Simulation summary

MgSc2CSn [P4/mmm] | PBEsol (remark: doubtful) | resistivity from phonons at 300 K (in the basal plane): 29.93 μΩ cm | resistivity from phonons at 300 K (along c): 19.35 μΩ cm | electron-phonon coupling constant λ: 0.095 | electrons' mean free path at 300 K: 26.12 nm
Ru2IrNi2Al5 intermetallic [P4mm] | HSE06 | theoretical band gap: 0.00 eV
LuSbTe [I4/mmm] | MACE-MPA-0 (machine-learned potential) | energy of formation: -0.96 eV per atom
Pd2AuIn [P4/mmm] | r2SCAN | resistivity times mean free path, ρλ (along c): 19.15 10⁻¹⁶ Ω m²
YHfNi [P4/nmm] | LDA (VWN) | density of states within about 0.2 eV of the Fermi level: 0.963 states/eV per atom
Fe4RuIrAl6 intermetallic [I4/mmm] | PBEsol | density of states within about 0.4 eV of the Fermi level: 0.873 states/eV per atom | spin polarisation near the Fermi level: -49.99 % | shear modulus (Hill average): 116.5 GPa | Young's modulus (Hill average): 292.0 GPa | highest zone-centre vibration of the computed cell: 380.9 cm⁻¹ | largest spin moment on one atom: 0.812 μB
B4P2BiSb [P-4m2] | r2SCAN (remark: without LO-TO splitting) | top optical phonon: 706 cm⁻¹
ScGaN2 [R-3m], +2% uniaxial strain along [0001] | WC | theoretical band gap: 1.34 eV
CoGa2Se4 (cobalt gallium selenide) [I-42m], biaxial ε_∥ = -1.5%, (001) plane | HSE06 | strain normal to the (001) plane: 1.329 %
Al6NP5 [P3m1] | r2SCAN | mean electron mass: 0.30 electron masses
ordered Mg0.25Zn0.25Cd0.5Te0.75Se0.25 [Cm] | PBEsol+D3(BJ) (remark: doubtful: it includes the strain energy of another functional's geometry) | energy of mixing from MgZnCd2Te4 and MgZnCd2Se4 in the Cm structure: 10.23 meV/atom
CdAu2SiTe4 [I-42m] | HSE12s | volume: 30.8 Å³ per atom
ThNa2Br2I4 [C2/m] | r2SCAN | static permittivity: 6.0
TiNbAl [P63/mmc], +2.4% shear strain between [11-20] and [1-100] | PBEsol | density of states within about 0.2 eV of the Fermi level: 0.467 states/eV per atom | energy relative to the unstrained cell: 2.298 meV/atom | shear stress: 1.885 GPa
NaLuRuH6 (sodium lutetium ruthenium hydride) [F-43m] | PET-OMAD-S (machine-learned potential) | energy of formation: -0.40 eV per atom
Fe5W3 [R32] | PET-OMat-S (machine-learned potential) | lowest optical phonon at the zone centre (negative if imaginary): 91.32 cm⁻¹